Calculated properties

non-crystalline InGaZnO4 formed by cooling at 270 kelvin per picosecond, O atom (of a hydroxyl; neighbours In at 2.15 Å (which has 5 O), Zn at 2.30 Å (5 O), In at 2.42 Å (5 O); H at 0.974 Å; 0.97 Å from the defect) at interstitial H (charge +1; as a hydroxyl; nearest metals Zn at 2.6 Å, In at 2.6 Å, In at 2.7 Å, Zn at 2.9 Å and Ga at 3.2 Å), 1 eV smearing, energy calibration from the experimental ZnO peak position / r2SCAN with a full core hole (remark: not checked against measurements; a learned potential made the glass; includes a lasting rearrangement of the glass) / height of the only peak in the O K-edge absorption cross-section 1.35 Mb
amorphous oxide of Ga and Zn in the atomic ratio 2:1, O atom (neighbours Ga at 1.83 Å (which has 4 O), Zn at 1.89 Å (3 O), Zn at 2.06 Å (4 O); 3.32 Å from the defect) at an O vacancy (charge 0; the missing O was bonded to 2 Ga and 1 Zn; nearest metals Ga at 1.2 Å, Ga at 1.5 Å, Zn at 2.7 Å, Ga at 3.5 Å and Zn at 3.6 Å), 1 eV smearing, energy calibration from the experimental ZnO peak position / r2SCAN with a full core hole (remark: not checked against measurements; a learned potential made the glass; includes a lasting rearrangement of the glass) / O K-edge absorption intensity at the top of peak 1 of 3 (as a cross section) 1.12 Mb / oxygen K-edge photoabsorption cross section at peak 2 of 3 0.92 Mb / σ_peak (O K-edge XAS, peak 3 of 3) 0.41 Mb